Simulation summary

crystal  symmetry  case  theory  result
Ba6AsP3  R3  -  r²SCAN+rVV10  one-dimensional rms displacement of Ba atoms at 298 K 0.158 angstrom; one-dimensional rms displacement of As atoms at 298 K 0.157 angstrom; one-dimensional rms displacement of P atoms at 298 K 0.148 angstrom
Zr2YF11  Ibam  -  r2SCAN meta-GGA  mean force-constant self-term for Y 236 N/m; mean force-constant self-term for Zr 473 N/m; mean force-constant self-term for F 124 N/m
SnHgK2Se4  I-42m  -  r²SCAN+rVV10 and r²SCAN  max. longitudinal piezo coefficient e 0.14 C m⁻²; effective d33 along the optimum direction 5.4 pC/N; highest piezoelectric d constant for shear deformation 11.6 pC/N; absolute value of the hydrostatic piezoelectric charge coefficient 0.0 pC/N; maximum longitudinal g coefficient 58.3 mV m/N; maximum piezoelectric coupling k² for the thickness mode 0.5 %
AlCuSrSe3  P21/m  -  HSE06 hybrid DFT  ε∞ 6.63; optical index n 2.58; optical birefringence 0.236; reflectance in the transparent region below the gap 0.194; electronic part of the polarisability (αel) 20.8 Å³ per formula unit
Al2CuAgTe4  I-42m  -  r²SCAN+rVV10  enthalpy of formation -0.4 eV per atom
Ca2SrBa3Te6  C2/m  -  r²SCAN and r²SCAN+rVV10  εs 11
MnRbF4  P21/c  evaluated at temperature T = 300 K  r²SCAN+U  κL along a 0.73 W m-1 K-1; lattice thermal conductivity along the b axis 1.1 W m-1 K-1; c-axis lattice thermal conductivity 1.3 W m-1 K-1
Sb2SeS2  C2/m  -  HSE06 with spin–orbit coupling  undoped electrical conductivity over relaxation time at 900 K 0.0021 ×10¹⁸ per Ω m s